Calculations on Cu3Au-type TaIr3 with DFT (PBEsol) yield a DOS within ~0.2 eV of EF of 0.379 states/eV per atom and a Fermi-surface average of vF of 5.871 10⁵ m/s.
With DFT (PBE), we obtain for PdPt2 (P-3m1, #164) a DOS within ~0.2 eV of EF of 1.894 states/eV per atom and a Fermi-surface average of vF of 3.353 10⁵ m/s.
Calculations on Ba2TaTiO6 (Fm-3m, #225) with DFT (PBE) yield a DOS within ~0.2 eV of EF of 0.223 states/eV per atom.
Calculations on Nb3Te5Se (Cm) with r2SCAN meta-GGA yield a DOS within ~0.2 eV of EF of 0.569 states/eV per atom.